Calculated properties

Fe5Ni7 in P4/mmm by r²SCAN => magnetic moment per atom 1.61 μ_B/atom
MgCdO2 in Pmc2_1 by HSE06 => calculated bandgap energy 2.67 eV
scheelite-type SrMoO4 in I41/a by Boltzmann equation in the hybrid HSE06 => off-diagonal fraction κOD/κL at room temperature from phonon Boltzmann transport at the HSE06 level 9.43 %, ratio of κL along the most conductive direction to that along the least conductive at room temperature (Boltzmann transport, HSE06) 1.16, min. principal κL (300 K, BTE, HSE06) 2.75 W/mK, average phonon linewidth-to-frequency ratio at room temperature from the Boltzmann transport equation with HSE06 2.26 %, orientation-averaged phonon thermal conductivity at room temperature calculated with the HSE06 hybrid functional 3.04 W/mK [experiment: thermal conductivity = 4 W/(m K) (tetragonal, single crystal, along a, 300 K)]
LaSiTe3 in P21/c by r²SCAN => heat of formation -1.02 eV/atom
TaMo2O6 in P4_2/mnm by r²SCAN => density 7.50 g/cc, formation energy with respect to competing phases 56 meV per atom, cohesive energy per atom 6.41 eV/atom
InNbO4 in P2/c by r²SCAN => density 6.22 g/cc, formation energy with respect to competing phases -54 meV per atom, cohesive energy per atom 5.85 eV/atom
LiSr2Fe2N3 in C2/c by r²SCAN => atomic volume 15.3 A^3/atom
Sn2P2Se6 in Pc by derived from AMSET without the carriers' screening of phonons (r2SCAN's bands fitted to HSE06's, with spin-orbit coupling), and from the phonons' Boltzmann equation (r2SCAN+rVV10) => peak p-type ZT at 600 K with the lattice thermal conductivity scaled from 300 K 0.52
chalcopyrite MgSiAs2 in I-42d by r²SCAN => density 3.59 g/cc, formation energy with respect to competing phases -21 meV per atom, cohesive energy per atom 3.45 eV/atom
PrAgAl2 in R-3m, (02-21) surface by r²SCAN => γ_surf 1.13 J/m^2
Ba2TbWO6 in Fm-3m by r²SCAN => density 7.92 g/cc, formation energy with respect to competing phases 8 meV per atom
Al2VO5 (011) surface in Cmcm by r²SCAN => WF 4.65 eV
Ta2ReB2 (221) surface in P4/mbm by r²SCAN => γ_surf 3.47 J/m^2
LaRuSi3 (213) surface in I4mm by r²SCAN => γ_surf 1.50 J/m^2
KNaMnO2 in C2/c by r2SCAN+U => density 2.80 g/cc, formation energy with respect to competing phases 85 meV per atom
ZrMo2N in P4/nmm by r²SCAN => incompressibility 255 GPa